First-principles data

Compound	Space group	Case	Theory	Remark	Result
BaMgBiF	P4/nmm	Ba vacancy	r2SCAN+rVV10 with HSE06 band edges	further charges may be stable	(-/0) charge transition level above the VBM 0.05 eV; (-/0) charge transition level below the CBM 1.45 eV; (2-/-) charge transition level above the VBM 0.19 eV; (2-/-) charge transition level below the CBM 1.31 eV
Ga5MnLa3O14	P321, no. 150	(10-10) face, terminated by O over La	r2SCAN+U	-	local magnetic moment of the topmost Mn atoms 2.59 μB
ThPS	P4/nmm	(100) surface, ending in ThPS over ThPS	DFT (r2SCAN)	-	vertical relaxation of surface thorium (negative towards the centre of the slab) -0.19 Å; vertical relaxation of surface phosphorus (negative towards the centre of the slab) 0.23 Å; vertical relaxation of surface sulfur (negative towards the centre of the slab) -0.04 Å
CrMnCuO4	Imma, no. 74	(110) face, terminated by Cu over 2 O, from the bulk band edges	DFT (r2SCAN)	-	ionization energy 4.4 eV